Li2NpHfO6 (space group No. 14) by r²SCAN shifted to the HSE06 gap -> refractive index extrapolated to infinite wavelength 2.09, ε_∞ 4.38, real refractive index (589 nm) 2.15, birefringence in the long-wavelength limit 0.020, birefringence at 589 nm 0.022, Abbe value 26
Ba3SrMg2Si4O14 (space group No. 8) by r²SCAN shifted to the HSE06 gap -> refractive index extrapolated to infinite wavelength 1.65, ε_∞ 2.74, real refractive index (589 nm) 1.67, birefringence in the long-wavelength limit 0.017, birefringence at 589 nm 0.018, Abbe value 64
C15H11BF2N2 (space group C2/c) by r²SCAN+rVV10 shifted to the HSE06 gap -> refractive index extrapolated to infinite wavelength 1.97, ε_∞ 3.87, real refractive index (589 nm) 2.46, birefringence in the long-wavelength limit 0.669, birefringence at 589 nm 1.681, direct absorption edge (α = 1 μm⁻¹) 2.33 eV
Rb2Pb2O3 (space group No. 199) by r²SCAN shifted to the HSE06 gap + spin-orbit coupling -> refractive index extrapolated to infinite wavelength 2.13, ε_∞ 4.55, real refractive index (589 nm) 2.36, direct absorption edge (α = 1 μm⁻¹) 1.99 eV, calculated absorption onset energy minus bandgap 0.11 eV, direct absorption edge (α = 10 μm⁻¹) 3.08 eV
Ba5Gd8Co4O21 (space group No. 87) by r²SCAN+U shifted to the HSE06 gap -> refractive index extrapolated to infinite wavelength 2.04, ε_∞ 4.18, real refractive index (589 nm) 2.09, birefringence in the long-wavelength limit 0.029, birefringence at 589 nm 0.033, Abbe value 34
C14H10ClN3O4 (space group No. 2) by r²SCAN+rVV10 shifted to the HSE06 gap -> refractive index extrapolated to infinite wavelength 1.88, ε_∞ 3.52, real refractive index (589 nm) 1.99, birefringence in the long-wavelength limit 0.593, birefringence at 589 nm 0.777, direct absorption edge (α = 1 μm⁻¹) 2.30 eV
CoSnTeO6 (space group No. 163) by r²SCAN+U shifted to the HSE06 gap -> refractive index extrapolated to infinite wavelength 1.98, ε_∞ 3.91, real refractive index (589 nm) 2.02, birefringence in the long-wavelength limit 0.074, birefringence at 589 nm 0.070, Abbe value 29
Ag2Cu2O3 (space group I41/amd) by r²SCAN shifted to the HSE06 gap -> refractive index extrapolated to infinite wavelength 2.56, ε_∞ 6.56, real refractive index (589 nm) 2.88, birefringence in the long-wavelength limit 0.067, birefringence at 589 nm 0.050, direct absorption edge (α = 1 μm⁻¹) 2.45 eV